Relaxed structures from a DFT study of SiH3 adsorbed on Mo(321) precovered with 1.8 acac per nm²

They can include metastable forms and reference structures, such as a clean host or a free molecule. Learned potentials proposed many of the starting structures, and made any amorphous part.

A slab (C15H24Mo99O6Si), relaxed in rev-vdW-DF2 with the first 45 atoms held:
145
Lattice="13.6343 0 0 -5.9991 12.2436 0 0 0 27.5" pbc="T T F"
Mo 0 0 6
Mo 2.363 1.36 6
Mo 4.727 2.721 6
Mo 7.09 4.081 6
Mo 9.453 5.442 6
Mo -1.818 6.802 6
Mo 0.545 8.162 6
Mo 2.909 9.523 6
Mo 5.272 10.883 6
Mo 9.271 0.291 6.841
Mo 11.635 1.652 6.841
Mo 0.364 3.012 6.841
Mo 2.727 4.373 6.841
Mo 5.09 5.733 6.841
Mo 7.453 7.093 6.841
Mo -3.818 8.454 6.841
Mo -1.454 9.814 6.841
Mo 0.909 11.175 6.841
Mo 4.908 0.583 7.683
Mo 7.272 1.943 7.683
Mo 9.635 3.304 7.683
Mo -1.636 4.664 7.683
Mo 0.727 6.025 7.683
Mo 3.09 7.385 7.683
Mo 5.454 8.745 7.683
Mo 7.817 10.106 7.683
Mo -3.454 11.466 7.683
Mo 0.545 0.875 8.525
Mo 2.909 2.235 8.525
Mo 5.272 3.595 8.525
Mo 7.635 4.956 8.525
Mo 9.998 6.316 8.525
Mo -1.272 7.677 8.525
Mo 1.091 9.037 8.525
Mo 3.454 10.397 8.525
Mo 5.817 11.758 8.525
Mo 9.817 1.166 9.366
Mo 12.18 2.526 9.366
Mo 0.909 3.887 9.366
Mo 3.272 5.247 9.366
Mo 5.636 6.608 9.366
Mo 7.999 7.968 9.366
Mo -3.272 9.328 9.366
Mo -0.909 10.689 9.366
Mo 1.454 12.049 9.366
Mo 3.088 0.118 10.207
Mo 5.455 1.473 10.218
Mo 7.819 2.832 10.22
Mo 10.189 4.185 10.227
Mo -1.088 5.544 10.226
Mo 1.269 6.921 10.223
Mo 3.626 8.275 10.195
Mo 5.992 9.643 10.215
Mo -5.271 10.988 10.224
Mo 1.112 1.761 11.029
Mo -3.063 7.211 11.043
Mo -0.72 8.56 11.028
Mo 4.011 11.307 11.047
Mo 12.369 0.424 11.055
Mo 3.477 3.147 11.064
Mo 5.842 4.505 11.068
Mo 8.21 5.858 11.071
Mo 1.639 9.945 11.08
Mo 7.994 0.692 11.887
Mo 10.358 2.061 11.895
Mo -0.9 3.404 11.916
Mo 1.473 4.779 11.928
Mo 3.834 6.163 11.893
Mo 6.183 7.525 11.867
Mo 8.55 8.831 11.87
Mo -2.721 10.212 11.916
Mo -0.378 11.571 11.875
Mo 4.164 9.141 12.725
Mo 6.587 10.545 12.746
Mo -4.72 11.847 12.74
Mo 3.682 0.985 12.791
Mo 6.043 2.322 12.775
Mo 8.382 3.669 12.777
Mo 10.73 5.067 12.793
Mo -0.533 6.417 12.754
Mo 1.806 7.784 12.78
Mo 1.666 2.583 13.535
Mo 4.027 3.982 13.481
Mo 6.326 5.362 13.473
Mo 8.669 6.709 13.458
Mo -0.207 9.404 13.546
Mo 2.138 10.822 13.487
Mo 4.508 12.143 13.538
Mo 12.914 1.35 13.592
Mo -2.579 8.119 13.576
Mo 4.319 6.963 14.224
Mo -0.424 4.369 14.275
Mo 2.082 5.562 14.275
Mo 6.745 8.472 14.274
Mo -4.576 9.684 14.341
Mo -2.234 11.2 14.277
Mo 6.212 0.093 14.365
Mo 8.505 1.576 14.399
Mo 10.916 2.959 14.374
Si 4.692 9.977 15.044
H 4.874 11.648 15.29
C 0.626 1.984 15.595
C -1.326 8.775 15.599
C 1.615 3.08 15.733
H 6.18 9.483 15.747
O 1.127 4.407 15.78
C -2.802 8.897 15.816
C -0.322 9.842 15.769
H 1.038 1.031 15.944
C -0.839 2.079 15.851
O 9.476 2.659 15.918
O -1.364 3.391 15.933
O -3.335 10.218 15.895
O -0.807 11.165 15.856
O 7.228 1.125 15.986
H -0.949 7.809 15.952
H 3.981 9.826 16.366
H 3.164 1.83 16.545
H 3.577 3.566 16.521
H 1.268 8.583 16.517
H 1.619 10.323 16.599
C 2.762 2.842 16.689
C 0.825 9.569 16.715
H 12.678 0.16 16.833
H -2.978 6.983 16.781
C -3.342 8.01 16.919
H 9.192 7.992 16.911
H 11.202 1.133 16.999
C 12.299 1.183 16.969
H 9.798 5.052 16.955
C 9.088 3.078 17.105
C 7.106 1.565 17.221
H 5.026 1.138 17.45
C 7.98 2.519 17.744
H 2.412 2.946 17.734
C 9.851 4.218 17.678
H 10.918 3.972 17.785
H 0.468 9.594 17.763
H 12.664 1.566 17.94
H -3 8.379 17.904
C 5.966 1.02 18.012
H 0.09 12.181 18.169
H 9.434 4.542 18.638
H 7.759 2.886 18.745
H 5.881 1.523 18.982

A slab (C15H24Mo99O6Si), relaxed in rev-vdW-DF2 with the first 45 atoms held:
145
Lattice="13.6343 0 0 -5.9991 12.2436 0 0 0 27.5" pbc="T T F"
Mo 0 0 6
Mo 2.363 1.36 6
Mo 4.727 2.721 6
Mo 7.09 4.081 6
Mo 9.453 5.442 6
Mo -1.818 6.802 6
Mo 0.545 8.162 6
Mo 2.909 9.523 6
Mo 5.272 10.883 6
Mo 9.271 0.291 6.841
Mo 11.635 1.652 6.841
Mo 0.364 3.012 6.841
Mo 2.727 4.373 6.841
Mo 5.09 5.733 6.841
Mo 7.453 7.093 6.841
Mo -3.818 8.454 6.841
Mo -1.454 9.814 6.841
Mo 0.909 11.175 6.841
Mo 4.908 0.583 7.683
Mo 7.272 1.943 7.683
Mo 9.635 3.304 7.683
Mo -1.636 4.664 7.683
Mo 0.727 6.025 7.683
Mo 3.09 7.385 7.683
Mo 5.454 8.745 7.683
Mo 7.817 10.106 7.683
Mo -3.454 11.466 7.683
Mo 0.545 0.875 8.525
Mo 2.909 2.235 8.525
Mo 5.272 3.595 8.525
Mo 7.635 4.956 8.525
Mo 9.998 6.316 8.525
Mo -1.272 7.677 8.525
Mo 1.091 9.037 8.525
Mo 3.454 10.397 8.525
Mo 5.817 11.758 8.525
Mo 9.817 1.166 9.366
Mo 12.18 2.526 9.366
Mo 0.909 3.887 9.366
Mo 3.272 5.247 9.366
Mo 5.636 6.608 9.366
Mo 7.999 7.968 9.366
Mo -3.272 9.328 9.366
Mo -0.909 10.689 9.366
Mo 1.454 12.049 9.366
Mo 3.09 0.112 10.219
Mo 5.452 1.477 10.222
Mo 7.814 2.828 10.224
Mo 10.175 4.195 10.222
Mo -1.087 5.541 10.218
Mo 1.272 6.921 10.213
Mo 3.625 8.277 10.201
Mo 5.993 9.643 10.211
Mo -5.266 10.991 10.218
Mo 1.128 1.768 11.046
Mo 3.472 3.125 11.028
Mo -3.069 7.214 11.04
Mo -0.716 8.558 11.026
Mo 4.011 11.311 11.045
Mo 12.38 0.426 11.073
Mo 5.832 4.51 11.08
Mo 8.206 5.856 11.068
Mo 1.643 9.949 11.078
Mo 7.999 0.691 11.9
Mo 10.353 2.086 11.914
Mo -0.899 3.396 11.855
Mo 1.46 4.765 11.915
Mo 3.816 6.15 11.921
Mo 6.181 7.525 11.861
Mo 8.555 8.84 11.869
Mo -2.724 10.213 11.918
Mo -0.373 11.569 11.886
Mo -0.55 6.386 12.743
Mo 4.178 9.127 12.731
Mo 6.601 10.511 12.74
Mo 3.693 0.978 12.769
Mo 6.03 2.323 12.79
Mo 8.355 3.676 12.776
Mo 10.761 5.073 12.781
Mo 1.803 7.797 12.778
Mo -4.709 11.881 12.77
Mo 12.872 1.29 13.457
Mo 4.006 3.96 13.547
Mo 6.354 5.392 13.471
Mo 8.673 6.712 13.455
Mo -0.201 9.4 13.543
Mo 2.15 10.819 13.496
Mo 4.536 12.127 13.539
Mo 1.636 2.689 13.577
Mo -2.576 8.122 13.566
Mo 10.975 2.949 14.267
Mo -0.371 4.245 14.345
Mo 1.922 5.759 14.275
Mo 4.343 6.905 14.275
Mo 6.739 8.45 14.274
Mo -4.556 9.697 14.346
Mo -2.234 11.193 14.28
Mo 6.24 0.096 14.379
Mo 8.514 1.571 14.386
Si 4.71 9.978 15.047
H 4.993 11.651 15.284
C 2.914 3.381 15.626
C -1.313 8.748 15.596
H 6.201 9.47 15.743
C 1.432 3.448 15.812
C 3.89 4.478 15.762
O 3.401 5.799 15.835
C -2.787 8.861 15.813
C -0.311 9.818 15.765
O -0.792 11.145 15.846
O 9.675 2.521 15.902
O 0.864 4.753 15.923
H -0.928 7.781 15.94
O -3.316 10.18 15.91
O 7.275 1.144 16
H 3.321 2.431 15.99
H 4.003 9.838 16.373
H 5.54 3.272 16.452
H 5.838 5.023 16.53
H 1.272 8.553 16.521
H 1.638 10.291 16.585
H 1.268 1.479 16.693
C 5.075 4.241 16.673
H -3.035 6.905 16.683
C 0.837 9.546 16.709
H -0.208 2.458 16.823
C 0.891 2.498 16.865
C -3.341 7.942 16.884
H 9.193 7.976 16.895
C 9.433 2.764 17.172
C 7.301 1.45 17.28
H 10.546 4.574 17.279
H 5.211 1.119 17.611
H 4.754 4.257 17.733
C 8.317 2.24 17.827
H 0.483 9.582 17.758
H 1.197 2.832 17.874
H 11.419 3.153 17.865
C 10.429 3.639 17.854
H -2.966 8.243 17.88
C 6.176 0.919 18.105
H 0.25 12.068 18.193
H 8.224 2.478 18.887
H 10.133 3.874 18.882
H 6.175 1.362 19.108

A slab (C15H24Mo99O6Si), relaxed in rev-vdW-DF2 with the first 45 atoms held:
145
Lattice="13.6343 0 0 -5.9991 12.2436 0 0 0 27.5" pbc="T T F"
Mo 0 0 6
Mo 2.363 1.36 6
Mo 4.727 2.721 6
Mo 7.09 4.081 6
Mo 9.453 5.442 6
Mo -1.818 6.802 6
Mo 0.545 8.162 6
Mo 2.909 9.523 6
Mo 5.272 10.883 6
Mo 9.271 0.291 6.841
Mo 11.635 1.652 6.841
Mo 0.364 3.012 6.841
Mo 2.727 4.373 6.841
Mo 5.09 5.733 6.841
Mo 7.453 7.093 6.841
Mo -3.818 8.454 6.841
Mo -1.454 9.814 6.841
Mo 0.909 11.175 6.841
Mo 4.908 0.583 7.683
Mo 7.272 1.943 7.683
Mo 9.635 3.304 7.683
Mo -1.636 4.664 7.683
Mo 0.727 6.025 7.683
Mo 3.09 7.385 7.683
Mo 5.454 8.745 7.683
Mo 7.817 10.106 7.683
Mo -3.454 11.466 7.683
Mo 0.545 0.875 8.525
Mo 2.909 2.235 8.525
Mo 5.272 3.595 8.525
Mo 7.635 4.956 8.525
Mo 9.998 6.316 8.525
Mo -1.272 7.677 8.525
Mo 1.091 9.037 8.525
Mo 3.454 10.397 8.525
Mo 5.817 11.758 8.525
Mo 9.817 1.166 9.366
Mo 12.18 2.526 9.366
Mo 0.909 3.887 9.366
Mo 3.272 5.247 9.366
Mo 5.636 6.608 9.366
Mo 7.999 7.968 9.366
Mo -3.272 9.328 9.366
Mo -0.909 10.689 9.366
Mo 1.454 12.049 9.366
Mo 3.092 0.097 10.218
Mo 5.453 1.479 10.216
Mo 7.811 2.844 10.231
Mo 10.175 4.19 10.19
Mo -1.082 5.552 10.211
Mo 1.27 6.914 10.22
Mo 3.631 8.279 10.221
Mo 5.997 9.63 10.223
Mo -5.279 10.996 10.22
Mo 1.113 1.769 11.042
Mo 3.466 3.117 11.029
Mo -0.69 8.574 11.048
Mo 1.654 9.924 11.03
Mo 12.386 0.415 11.073
Mo 5.822 4.506 11.075
Mo 8.197 5.872 11.054
Mo -3.076 7.232 11.071
Mo 4.015 11.312 11.076
Mo 8.001 0.699 11.918
Mo 10.368 2.086 11.874
Mo -0.896 3.394 11.866
Mo 1.458 4.771 11.914
Mo 3.802 6.128 11.885
Mo 6.174 7.496 11.892
Mo 8.535 8.885 11.923
Mo -2.718 10.201 11.853
Mo -0.358 11.57 11.918
Mo 3.632 0.948 12.744
Mo 8.364 3.68 12.729
Mo 10.76 5.062 12.696
Mo 5.992 2.356 12.789
Mo -0.524 6.438 12.765
Mo 1.871 7.785 12.768
Mo 4.21 9.126 12.791
Mo 6.537 10.477 12.772
Mo -4.687 11.875 12.782
Mo 12.834 1.264 13.468
Mo 3.976 3.968 13.545
Mo 6.337 5.375 13.459
Mo -2.591 8.096 13.469
Mo 2.2 10.763 13.547
Mo 4.543 12.183 13.484
Mo 1.606 2.69 13.562
Mo 8.675 6.676 13.551
Mo -0.181 9.488 13.575
Mo 6.1 0.315 14.267
Mo 8.564 1.473 14.274
Mo 10.905 2.997 14.29
Mo -0.369 4.239 14.345
Mo 1.941 5.761 14.285
Mo -4.475 9.752 14.276
Mo -2.183 11.023 14.348
Mo 4.407 6.91 14.376
Mo 6.694 8.373 14.386
Si 10.366 5.442 15.138
H 8.769 5.97 15.321
C 2.858 3.321 15.611
C 1.09 10.177 15.622
H 9.958 3.897 15.71
O 7.601 0.345 15.807
C 1.382 3.443 15.814
C 3.86 4.387 15.768
C -0.391 10.254 15.816
C 2.076 11.261 15.764
O 0.859 4.765 15.913
O 3.385 5.714 15.853
O 7.854 9.318 15.903
O -0.951 11.563 15.922
H 3.237 2.351 15.953
O 5.464 7.923 16.003
H 1.49 9.221 15.98
H -2.669 6.033 16.384
H 5.447 3.11 16.495
H 5.844 4.843 16.518
H 3.705 10.043 16.475
H 4.026 11.791 16.532
H 1.116 1.487 16.685
C 5.035 4.112 16.681
H -0.567 8.289 16.703
C 3.253 11.021 16.682
H -2.03 9.282 16.847
C 0.819 2.527 16.885
H -0.281 2.569 16.895
C -0.93 9.312 16.877
C 7.615 9.556 17.175
C 5.487 8.236 17.282
H -4.87 11.346 17.271
H 3.396 7.907 17.617
H 4.715 4.171 17.74
H 2.926 11.054 17.74
C 6.499 9.031 17.829
H 1.193 2.826 17.882
H -0.611 9.645 17.883
H -4.04 9.918 17.902
C -5.019 10.424 17.86
C 4.362 7.707 18.109
H 4.432 6.611 18.198
H 6.404 9.269 18.888
H 8.304 10.683 18.879
H 4.364 8.151 19.111

A slab (C15H24Mo99O6Si), relaxed in rev-vdW-DF2 with the first 45 atoms held:
145
Lattice="13.6343 0 0 -5.9991 12.2436 0 0 0 27.5" pbc="T T F"
Mo 0 0 6
Mo 2.363 1.36 6
Mo 4.727 2.721 6
Mo 7.09 4.081 6
Mo 9.453 5.442 6
Mo -1.818 6.802 6
Mo 0.545 8.162 6
Mo 2.909 9.523 6
Mo 5.272 10.883 6
Mo 9.271 0.291 6.841
Mo 11.635 1.652 6.841
Mo 0.364 3.012 6.841
Mo 2.727 4.373 6.841
Mo 5.09 5.733 6.841
Mo 7.453 7.093 6.841
Mo -3.818 8.454 6.841
Mo -1.454 9.814 6.841
Mo 0.909 11.175 6.841
Mo 4.908 0.583 7.683
Mo 7.272 1.943 7.683
Mo 9.635 3.304 7.683
Mo -1.636 4.664 7.683
Mo 0.727 6.025 7.683
Mo 3.09 7.385 7.683
Mo 5.454 8.745 7.683
Mo 7.817 10.106 7.683
Mo -3.454 11.466 7.683
Mo 0.545 0.875 8.525
Mo 2.909 2.235 8.525
Mo 5.272 3.595 8.525
Mo 7.635 4.956 8.525
Mo 9.998 6.316 8.525
Mo -1.272 7.677 8.525
Mo 1.091 9.037 8.525
Mo 3.454 10.397 8.525
Mo 5.817 11.758 8.525
Mo 9.817 1.166 9.366
Mo 12.18 2.526 9.366
Mo 0.909 3.887 9.366
Mo 3.272 5.247 9.366
Mo 5.636 6.608 9.366
Mo 7.999 7.968 9.366
Mo -3.272 9.328 9.366
Mo -0.909 10.689 9.366
Mo 1.454 12.049 9.366
Mo 3.079 0.109 10.222
Mo 5.455 1.471 10.212
Mo 7.819 2.839 10.222
Mo 10.173 4.193 10.188
Mo -1.08 5.551 10.21
Mo 1.275 6.916 10.221
Mo 3.629 8.271 10.223
Mo 5.99 9.638 10.212
Mo -5.278 10.991 10.228
Mo 3.462 3.123 11.032
Mo 8.204 5.857 11.045
Mo 1.663 9.937 11.038
Mo 4.014 11.29 11.03
Mo 12.378 0.418 11.083
Mo 1.115 1.773 11.05
Mo 5.836 4.496 11.071
Mo -3.078 7.243 11.074
Mo -0.695 8.585 11.068
Mo 7.998 0.693 11.912
Mo 10.357 2.075 11.914
Mo -0.905 3.393 11.88
Mo 1.464 4.776 11.923
Mo 3.82 6.142 11.922
Mo 6.189 7.492 11.853
Mo 8.515 8.865 11.886
Mo -2.737 10.224 11.914
Mo -0.36 11.565 11.857
Mo 10.779 5.05 12.687
Mo 3.67 0.953 12.758
Mo 5.977 2.329 12.782
Mo 8.363 3.701 12.755
Mo -0.527 6.417 12.761
Mo 1.842 7.828 12.777
Mo 4.228 9.12 12.756
Mo 6.545 10.476 12.781
Mo -4.728 11.877 12.767
Mo 12.884 1.275 13.465
Mo 6.353 5.368 13.467
Mo 8.687 6.707 13.541
Mo -2.589 8.099 13.466
Mo -0.235 9.452 13.465
Mo 4.548 12.132 13.534
Mo 1.63 2.692 13.579
Mo 4.004 3.939 13.554
Mo 2.17 10.863 13.558
Mo 8.451 1.662 14.274
Mo 1.924 5.782 14.263
Mo 4.435 6.93 14.276
Mo 6.713 8.359 14.344
Mo -2.133 11.09 14.277
Mo 6.166 0.151 14.354
Mo 10.894 2.904 14.364
Mo -0.355 4.208 14.357
Mo -4.585 9.726 14.366
Si 10.472 5.551 15.091
H 8.899 6.074 15.343
C 2.882 3.385 15.605
C 3.433 11.473 15.582
C 10.431 0.309 15.74
O 9.944 1.624 15.822
C 1.404 3.507 15.836
H 10.195 4.109 15.756
C 3.894 4.45 15.755
O 3.442 5.788 15.787
C 1.958 11.573 15.806
O 7.409 0.639 15.927
O 0.881 4.828 15.903
H 3.826 10.508 15.922
O -3.462 10.667 15.901
H 3.264 2.424 15.972
O 7.787 9.241 15.973
H -2.454 6.214 16.241
H 12.391 0.781 16.512
H 5.867 4.909 16.519
H 6.02 11.289 16.461
H 5.453 3.178 16.553
C 11.595 0.038 16.663
C 5.05 4.191 16.696
H 1.774 9.602 16.675
H 1.117 1.583 16.783
H 0.318 10.606 16.837
C 1.419 10.627 16.861
C 0.879 2.641 16.965
H -0.214 2.739 17.048
C -3.689 10.837 17.189
C 7.841 9.473 17.27
H 3.459 0.386 17.38
H 11.268 0.087 17.72
H 4.713 4.3 17.744
H 5.766 9.129 17.667
C -4.785 10.258 17.836
H 1.329 2.953 17.927
H 1.746 10.948 17.867
H -1.699 11.167 17.905
C -2.681 11.67 17.908
H 6.816 7.739 17.972
C 6.753 8.837 18.067
H -4.855 10.428 18.91
H -2.978 11.865 18.945
H 6.808 9.108 19.128
